Crystal, Space group, Functional, Lattice constant a [Å], c lattice constant [Å]
NbPt8, I4/mmm, DFT-r2SCAN, 8.404, 3.931